First-principles data

Cd4ZnTe5 in Cm, (010) surface, 9.0 Å film by r²SCAN => calculated band gap 1.92 eV; vs experimental value: Cd0.8Zn0.2Te (alloy, F-43m): optical gap 1.57 eV (300 K, transmission cut-on energy, optical transmission)